1. gaseous AuCl, name: gold monochloride: ωB97X-D3(BJ) Au-Cl distance 2.235 Å